DFT results

Crystal; Space group; lab value; Functional; Arithmetic mean of the Voigt and Reuss shear moduli [GPa]; Modulus of elasticity (Hill average) [GPa]; c11 [GPa]; c12 [GPa]; c13 [GPa]
hexagonal diamond silicon; P6₃/mmc; "Si (Fd-3m): shear modulus = 64.5 GPa; Si (phase not stated): Young's modulus = 164 GPa (polycrystal, indentation modulus, as-grown fluidized-bed granules, nanoindentation)"; GGA-PBEsol; 60.68; 149.8; 185.6; 53.94; 38.51